DFT-PBE run on Au1 Si3 Sr1 in I4mm, tetragonal, (100) surface plane, slab thickness = 4.5 Å finished: work function Φ = 4.00 eV
DFT-r2SCAN run on orthorhombic PtSi in Pnma, orthorhombic, (001) surface plane, slab thickness = 5.9 Å finished: work function Φ = 4.81 eV [experimental value: PtSi (Pnma): work function 5.4 eV (300 K)]